[RPBE//rev-vdW-DF2] reaction cyclo[CH2CH2CH2CH2CH2CH]* → cyclo[CH2CH2CH2CH2CHCH]* + H* on Si-terminated TiSi(210) (axes b < c < a): forward activation barrier from the adsorbed reactant = 0.78 eV
[rev-vdW-DF2] RhCp(CO)2 adsorbed on Rh(111) precovered with 5.1 H per nm², supercell area of 1.57 nm²: net charge of the adsorbed species by Bader analysis = -0.05 e, work-function difference between the surface with and without the adsorbate = -0.65 eV, upper end of the adsorbate's harmonic vibrational spectrum = 3163 1/cm
[ωB97M-V//ωB97X-D3(BJ)] gaseous CoCp(CO)(NH3), name: ammine(carbonyl)(cyclopentadienyl)cobalt (remark: spin-contaminated): Co(3d) character of the attached electron's orbital after anion fragmentation = 67 %, Co(4s) character of the attached electron's orbital after anion fragmentation = 21 %, C(2p) character of the attached electron's orbital after anion fragmentation = 6 %, RMS orbital radius r_rms of the additional electron in the fragmented negative ion = 1.4 Å
[r2SCAN-D4/SMD//B3LYP-D4 with no outer waters] aqueous conversion of [NbO(C2H3O2)(OH)2(H2O)] (distorted octahedral, singlet, ligand bound by 2 carboxyl O) to [NbO(C2H3O2)(OH)2(H2O)2] (octahedral, singlet, ligand bound by 1 carboxyl O), balanced by liquid water; ligand, in any protonation state: acetate (remark: not checked against measurements): standard Gibbs energy change at 25 °C = 0.9 kJ mol⁻¹
[r2SCAN+rVV10] N-substituted m-phase ZrO2 (P21/c) with an anion-site N fraction of 6.25% and a compensating O-vacancy fraction of 3.12%, fully relaxed Zr32O58N4 supercell: effective coordination number of zirconium = 6.5, mean Zr bond length = 2.141 Å, effective coordination number of oxygen = 3.4, mean O bond length = 2.143 Å, effective coordination number of nitrogen = 3.8, mean N bond length = 2.134 Å
[r2SCAN+rVV10 + harmonic transition-state theory on rescaled rev-vdW-DF2 geometries and vibrations] outward diffusion of N at the ferromagnetic Co(0001) surface, nitrogen at 2.1 atoms per nm², moving from its lowest energy minimum at depths of 2.15 to 4.3 Å to its lowest at depths up to 2.15 Å: base-10 logarithm of the rate constant in s⁻¹ at 200 °C = -5.6, base-10 logarithm of the rate constant in s⁻¹ at 300 °C = -2.3, base-10 logarithm of the rate constant in s⁻¹ at 400 °C = -0.1
[LAK on r2SCAN geometries] amorphous In-Ga-Zn oxide (In:Ga:Zn = 4:1:1), O atom (bonded to 3 In and 1 Zn at 2.10 to 2.15 Å), defect-free, quenched sample 1 (remark: such values missed their lab check; a learned potential made the glass): ¹⁷O C_Q = 2.19 MHz
[rev-vdW-DF2 on r2SCAN+rVV10 geometries] amorphous Si2N2O, one Ne atom, at one cell's lowest site, centred 2.74 Å from the nearest atom of the undisturbed glass, closest contact Ne to O 2.76 Å (remark: not checked against measurements; a learned potential made the glass): ΔE_sol (free gas → dissolved state, negative if exothermic) = -0.05 eV